Calculated properties

We ran r2SCAN+rVV10//rev-vdW-DF2 on the reaction CH2CCHC* → CHCCHC* + H* on Al/Cu-terminated θ-CuAl2(101) (remark: the same calculation in rev-vdW-DF2 missed its lab check; the surface itself rearranges) and found that its activation barrier from the adsorbed reactant is 1.56 eV. When the reaction SiH3Br* → SiH3* + Br* on Si-terminated HfSi(210) (axes b < c < a) is calculated with RPBE//rev-vdW-DF2 (remark: it probably has a faster way to split), the activation barrier from the adsorbed reactant is 0.44 eV and the energy of the transition state relative to the gas-phase reactant is -0.38 eV. We ran rev-vdW-DF2 on CHCCC(a) → CCCC(a) + H(a) on RuAl(110)-Al/Ru (remark: this method missed its lab check) and found that its activation barrier from the adsorbed reactant is 0.64 eV. When the reaction SiHCl3* → SiCl3* + H* on Si-terminated tetragonal WSi2(112) precovered with 6.4 Br per nm² (1.24 nm² cell) is calculated with rev-vdW-DF2 (remark: this method missed its lab check on clean surfaces' barriers; the surface itself rearranges; the layer has a lower arrangement that the search missed; the barrier may be too high, as the path starts above the reactants' lowest state; the layer rearranges into a higher form than its reference, and a lower one may exist), the activation barrier from the adsorbed reactant is 1.59 eV. When the reaction SiH3Cl* → SiH3* + Cl* on Si-terminated MnP-type RhSi(011) (axes b < a < c) precovered with 8.8 Cl per nm² (periodic surface cell of 1.58 square nanometres) is calculated with optB88-vdW//rev-vdW-DF2 (remark: the same calculation in rev-vdW-DF2 missed its lab check on clean surfaces' barriers), the activation barrier from the adsorbed reactant is 1.61 eV, the reverse activation barrier from the separately adsorbed products is 1.65 eV and the energy of the transition state relative to the gas-phase reactant is 1.24 eV. We ran rev-vdW-DF2 on CHN(CH)CH<sub>2</sub>CHN(a) → CHN(CH)CHCHN(a) + H(a) on CoSi<sub>2</sub>(110)-Co/Si (remark: this method missed its lab check) and found that its activation barrier from the adsorbed reactant is 0.89 eV. We ran rev-vdW-DF2 on the reaction Ru(cymene)(chd)* → Ru(cyclo[C(CH(CH2)(CH3))CHCHC(CH3)CHCH])(chd)* + H* on Ru(10-15) precovered with 0.6 cymene per nm² (1.69 nm² cell, chd: 1,3-cyclohexadiene, cymene: p-cymene) (remark: this method missed its lab check on clean surfaces' barriers; an adsorbate's ring lies on the surface, and has nearly left its metal; it may split as it lands; the search may have missed a lower arrangement of the layer) and found that its activation barrier from the adsorbed reactant is 0.63 eV. We ran RPBE//rev-vdW-DF2 on the reaction ZrCp2Cl2* → ZrCpCl2* + (Cp)* on Al-terminated D023-ZrAl3(110) (remark: DFT didn't follow the whole path) and found that its activation barrier from the adsorbed reactant is 1.19 eV and its energy of the transition state relative to the gas-phase reactant is 1.18 eV. When the CH<sub>2</sub>C(CH)CH<sub>2</sub>* fragmentation step giving CH<sub>2</sub>CCH* + CH<sub>2</sub>* on a HfN(100) slab with an Hf/N mixed termination is calculated with RPBE//rev-vdW-DF2, the activation barrier from the adsorbed reactant is 1.72 eV. We ran optB88-vdW//rev-vdW-DF2 on HCOOH* → COOH* + H* on Rh(211) at an hfac precoverage of 1.7 nm⁻² (1.78 nm² cell, hfac: hexafluoroacetylacetonate) (remark: the same calculation in rev-vdW-DF2 missed its lab check on clean surfaces' barriers; the layer has a lower arrangement that the search missed; the search may have missed a lower arrangement of the layer; the saddle is mainly another motion than the bond's breaking) and found that its activation barrier from the adsorbed reactant is 0.54 eV and its reverse activation barrier from the separately adsorbed products is 1.10 eV. We ran optB88-vdW//rev-vdW-DF2 on the reaction MoCp2Cl2* → Mo(cyclo[CCHCHCHCH])CpCl2* + H* on Mo(110) precovered with 3.4 C2H5 per nm² (periodic surface cell of 1.75 square nanometres) (remark: the same calculation in rev-vdW-DF2 missed its lab check on clean surfaces' barriers; an adsorbed state may be short-lived; it may split as it lands; further bonds break past the saddle) and found that its activation barrier from the adsorbed reactant is 0.00 eV. When the surface reaction SiH<sub>4</sub>_ad → SiH<sub>3</sub>_ad + H_ad on Si-terminated MoSi<sub>2</sub>(112) (tetragonal phase) in the presence of 9.7 coadsorbed F per nm² (periodic surface cell of 1.24 square nanometres) is calculated with rev-vdW-DF2 (remark: this method missed its lab check on clean surfaces' barriers; the surface itself rearranges; the barrier may be too high, as the path starts above the reactants' lowest state; the layer rearranges into a higher form than its reference, and a lower one may exist; may include a further rebuilding of the surface), the activation barrier from the adsorbed reactant is 1.09 eV and the reverse activation barrier from the separately adsorbed products is 1.10 eV. When MoI<sub>4</sub>* → MoI<sub>3</sub>* + I* on Si-terminated Mo<sub>3</sub>Si(110) with 8.9 Si/nm² preadsorbed (periodic surface cell of 1.35 square nanometres) is calculated with r2SCAN+rVV10//rev-vdW-DF2 (remark: the same calculation in rev-vdW-DF2 missed its lab check on clean surfaces' barriers), the activation barrier from the adsorbed reactant is 0.18 eV, the energy of the transition state relative to the gas-phase reactant is -2.53 eV and the energy of the transition state less that on the clean surface, both relative to the gas is 0.98 eV. When decomposition of adsorbed CHCCHC to adsorbed CCHC and adsorbed CH on Ir(111) with 5.8 preadsorbed O atoms per nm² (periodic surface cell of 1.03 square nanometres) is calculated with rev-vdW-DF2 (remark: this method missed its lab check on clean surfaces' barriers; the barrier may be too high, as the path starts above the reactants' lowest state; the layer rearranges into a higher form than its reference, and a lower one may exist), the activation barrier from the adsorbed reactant is 1.66 eV and the reverse activation barrier from the separately adsorbed products is 1.59 eV. When the reaction Mo((CH3)3CN)2(N(CH3)2)2* → Mo(CH3C(CH2)(CH3)N)((CH3)3CN)(N(CH3)2)2* + H* on Si-terminated Mo5Si3(110) is calculated with RPBE//rev-vdW-DF2 (remark: the barrier may be too low, as DFT didn't follow the whole path; the reactant is unbound in this method, so this means little), the activation barrier from the adsorbed reactant is 1.46 eV. We ran optB88-vdW//rev-vdW-DF2 on the reaction TiCpCl3* → Ti(cyclo[CCHCHCHCH])Cl3* + H* on Al-terminated Al3Ti(110) precovered with 8.6 Cl per nm² (periodic surface cell of 1.4 square nanometres) (remark: the same calculation in rev-vdW-DF2 missed its lab check on clean surfaces' barriers; the surface itself rearranges; an adsorbed state may be short-lived; the layer rearranges into a higher form than its reference, and a lower one may exist; may include a further rebuilding of the surface; the layer is metastable) and found that its activation barrier from the adsorbed reactant is 2.16 eV. When the bond scission of adsorbed CH<sub>3</sub>CH<sub>2</sub>I that gives CH<sub>2</sub>CH<sub>2</sub>I* and H* on platinum (111) is calculated with optB88-vdW//rev-vdW-DF2 (remark: the same calculation in rev-vdW-DF2 missed its lab check; further bonds break past the saddle), the activation barrier from the adsorbed reactant is 0.29 eV and the energy of the transition state relative to the gas-phase reactant is -0.90 eV. When the reaction Co(iPr-dad)2* → Co(CH3CH(CH3)NCHCNCH(CH3)CH3)(iPr-dad)* + H* on Co/Si-terminated CoSi(100) precovered with 1.9 N(CH3)2 per nm² (1.56 nm² cell, iPr-dad: 1,4-diisopropyl-1,4-diazabutadiene) is calculated with RPBE//rev-vdW-DF2 (remark: the reactant is unbound in this method, so this means little; the top lies below the separated reactants or products), the activation barrier from the adsorbed reactant is -0.32 eV. We ran rev-vdW-DF2 on the reaction Ni(Me-amd)2* → Ni(CH3NC(CH3)NCH2)(Me-amd)* + H* on Al/Ni-terminated NiAl(110) precovered with 12.2 Al per nm² (1.64 nm² cell, Me-amd: N,N'-dimethylacetamidinate) (remark: this method missed its lab check on clean surfaces' barriers; the surface itself rearranges; an adsorbed state may be short-lived) and found that its activation barrier from the adsorbed reactant is 1.74 eV. When the dissociation of SiH<sub>2</sub>I<sub>2</sub>* into SiHI<sub>2</sub>* and H* on the Si-terminated C54 TiSi<sub>2</sub>(111) surface precovered with 10.3 Cl atoms/nm² (periodic surface cell of 1.36 square nanometres) is calculated with r2SCAN+rVV10//rev-vdW-DF2 (remark: the same calculation in rev-vdW-DF2 missed its lab check on clean surfaces' barriers; the surface itself rearranges; the layer rearranges into a lower form than its reference; the layer has a lower arrangement that the search missed; counts from the reactant's rearranged layer; may include a further rebuilding of the surface; the barrier may be too low, as DFT didn't follow the whole path), the activation barrier from the adsorbed reactant is 1.64 eV. When the reaction Ti(cyclo[CCHCHCHCH])(Cp)* → Ti(Cp)* + cyclo[CCHCHCHCH]* on N/Ti-terminated TiN(100) is calculated with rev-vdW-DF2 (remark: this method missed its lab check), the activation barrier from the adsorbed reactant is 1.69 eV. When H elimination from adsorbed cyclo[C(CHCH)CHCHCHCH] to adsorbed cyclo[C(CHC)CHCHCHCH] plus adsorbed H on the Al-terminated Ni<sub>2</sub>Al<sub>3</sub>(10-11) surface is calculated with r2SCAN+rVV10//rev-vdW-DF2 (remark: the same calculation in rev-vdW-DF2 missed its lab check), the activation barrier from the adsorbed reactant is 0.93 eV. When the reaction AlH2Br* → AlH2* + Br* on W(110) is calculated with optB88-vdW//rev-vdW-DF2 (remark: the same calculation in rev-vdW-DF2 missed its lab check), the activation barrier from the adsorbed reactant is 0.47 eV and the energy of the transition state relative to the gas-phase reactant is -2.82 eV. When the reaction SiH3CH3* → CH3* + SiH3* on Si-terminated IrSi(011) (axes b < a < c) precovered with 5.1 F per nm² (periodic surface cell of 1.57 square nanometres) is calculated with optB88-vdW//rev-vdW-DF2 (remark: the same calculation in rev-vdW-DF2 missed its lab check on clean surfaces' barriers; it may split as it lands; the barrier may be too high, as the path starts above the reactants' lowest state; the surface itself rearranges; the layer rearranges into a higher form than its reference, and a lower one may exist), the activation barrier from the adsorbed reactant is 3.01 eV.